Na2Sr6Ni (space group Fm-3m, No. 225) | r2SCAN meta-GGA | density 2.48 g/cm³ | E_hull (compound itself excluded from the hull) 31 meV atom⁻¹ | E_coh 1.93 eV/atom | DOS at the Fermi level 0.67 per eV per atom
Mg2HgZnS4 (space group I-42m, No. 121) | r²SCAN+rVV10 | density 4.12 g/cm³ | E_hull (compound itself excluded from the hull) 46 meV atom⁻¹ | E_coh 3.40 eV/atom
FePd8 (space group I4/mmm, No. 139) | r2SCAN meta-GGA | density 11.38 g/cm³ | E_hull (compound itself excluded from the hull) -8 meV atom⁻¹ | E_coh 4.26 eV/atom | DOS at the Fermi level 0.76 per eV per atom
Sc2Co5GaB2 (space group P4/mbm, No. 127) | r2SCAN meta-GGA | density 7.13 g/cm³ | E_hull (compound itself excluded from the hull) -33 meV atom⁻¹ | E_coh 5.16 eV/atom | DOS at the Fermi level 0.22 per eV per atom
ScAlO3 perovskite (space group Pnma) | r²SCAN+rVV10 | density 4.32 g/cm³ | E_hull (compound itself excluded from the hull) 4 meV atom⁻¹ | E_coh 6.94 eV/atom; vs experiment: density 4.28 g/cm³ (perovskite)
Ca5Al2Si3O14 (space group C2/c, No. 15) | r2SCAN meta-GGA | density 3.74 g/cm³ | E_hull (compound itself excluded from the hull) 57 meV atom⁻¹ | E_coh 6.24 eV/atom
Ni3In7 (space group Im-3m) | r2SCAN meta-GGA | density 8.40 g/cm³ | E_hull (compound itself excluded from the hull) -17 meV atom⁻¹ | E_coh 3.25 eV/atom | DOS at the Fermi level 0.21 per eV per atom
Ag8In8Te7Se8Cl (space group C2, No. 5) | DFT (PBEsol) | density 5.75 g/cm³ | E_hull (compound itself excluded from the hull) 52 meV atom⁻¹ | DOS at the Fermi level 0.16 per eV per atom
AgInSiSe4 (space group I-4) | r²SCAN+rVV10 | density 5.30 g/cm³ | E_hull (compound itself excluded from the hull) -3 meV atom⁻¹ | E_coh 3.58 eV/atom
Nb16V15TeO80 (space group Cm, No. 8) | DFT (PBEsol) | density 3.29 g/cm³ | E_hull (compound itself excluded from the hull) 14 meV atom⁻¹
Pd5S8 (space group F-43m) | r2SCAN meta-GGA | density 5.23 g/cm³ | E_hull (compound itself excluded from the hull) 109 meV atom⁻¹ | E_coh 3.67 eV/atom | DOS at the Fermi level 0.08 per eV per atom
Hf36NiSi17C18 (space group P-6m2, No. 187) | r2SCAN meta-GGA | density 10.70 g/cm³ | E_hull (compound itself excluded from the hull) 145 meV atom⁻¹ | E_coh 7.08 eV/atom | DOS at the Fermi level 0.35 per eV per atom
Zn2Si2As3P (space group C2, No. 5) | r²SCAN+rVV10 | density 4.46 g/cm³ | E_hull (compound itself excluded from the hull) 3 meV atom⁻¹ | E_coh 3.51 eV/atom
ZrNb2C (space group Cmmm, No. 65) | r²SCAN+rVV10 | density 7.39 g/cm³ | E_hull (compound itself excluded from the hull) 87 meV atom⁻¹ | E_coh 7.25 eV/atom | DOS at the Fermi level 0.54 per eV per atom
L10 FeNi (space group P4/mmm, No. 123) | r2SCAN meta-GGA | density 8.52 g/cm³ | E_hull (compound itself excluded from the hull) -8 meV atom⁻¹ | E_coh 4.76 eV/atom | DOS at the Fermi level 0.61 per eV per atom; vs experiment: FeNi (tetrataenite, P4/mmm): density 8.28 g/cm³
Nb4GaC3 (space group P6_3/mmc, No. 194) | r2SCAN meta-GGA | density 7.69 g/cm³ | E_hull (compound itself excluded from the hull) -12 meV atom⁻¹ | E_coh 7.09 eV/atom | DOS at the Fermi level 0.28 per eV per atom